Computed values

Crystal & Method & Remark & Result \\
\hline
Bi$_2$O$_2$Se (103) with an Ag (111) overlayer & r2SCAN+rVV10 & this method failed a lab check: work of separation & interface separation energy 0.971 J m-2 \\
MgGeAs$_2$ (001) with a PdSi (101) overlayer & r2SCAN+rVV10 & this method failed a lab check: work of separation & interface separation energy 1.59 J m-2 \\
c-BN (110) with a Sn (110) overlayer & r2SCAN+rVV10 & this method failed a lab check: work of separation & interface separation energy 0.410 J m-2 \\
InAs (111)A with a BaAgSb (0001) overlayer, lattice match 2 & r2SCAN+rVV10 & - & interface separation energy 0.924 J m-2; shortest film–substrate distance 3.01 Å; interface dipole -2.71 eV \\
Pm-3m LaAlO3(100) on P63mc GaN(11-20) & r2SCAN+rVV10 & - & interface separation energy 2.57 J m-2; shortest film–substrate distance 1.87 Å; interface dipole -1.54 eV \\
F-43m GaSb(100) on P4/nmm BiOF(001) & r2SCAN+rVV10 & - & interface separation energy 0.438 J m-2; shortest film–substrate distance 2.06 Å; interface dipole 0.942 eV \\
monoclinic Ga$_2$O$_3$ (100) with an AgAlTe$_2$ (103) overlayer & r2SCAN+rVV10 & - & interface separation energy 0.390 J m-2; shortest film–substrate distance 1.83 Å; interface dipole 0.660 eV \\
P4/nmm ZrSiSe(001) on I-42m Cu2CdSiTe4(110) & r2SCAN+rVV10 & this method failed a lab check: work of separation & interface separation energy 0.307 J m-2 \\